DFT results

HZO (space group Pc), La atom occupying a Zr lattice site (LaZr), polar orthorhombic phase, Hf and Zr in alternate (001) planes, charge 0, spin 1/2, about C1 symmetry, nucleus: Zr with 7 O at 2.02 to 2.28 Å, 2.12 Å from the atom with the most spin / PBEsol on HSE06 geometries (remark: a lower, rearranged state exists) / ⁹¹Zr nuclear quadrupole coupling constant (NQCC): 37.6 MHz / local spin population from Voronoi analysis: -0.009 electrons
hydroxyl-terminated α-Al2O3(0001) at a bridging OH coverage of 15.3 nm⁻², surface Al atom (bonded to 5 O; 1.4 Å below the adsorbate-free surface's top heavy atom) beside the adsorbed product of the step O-MoCl4* + H2O → O-MoCl3(OH)* + HCl (earlier: MoCl5 binds at O-H and loses Cl as HCl), adsorption density 0.73 nm⁻² / r2SCAN+rVV10 (remark: the product may have lower forms) / d_min(Al–O): 1.80 angstrom / d_max(Al–O): 1.87 angstrom
cyclo-C(CCH2)CHCH(O)CHCHCH_ads at the Mo(111) surface / rev-vdW-DF2 (remark: this method missed its lab check) / E_form (ref. CH4(g), H2O(g), H2(g)): 6.24 eV
gaseous MnF2⁺, quintet, cation of: manganese difluoride / ωB97X-D3(BJ) / ZPE correction: 0.115 eV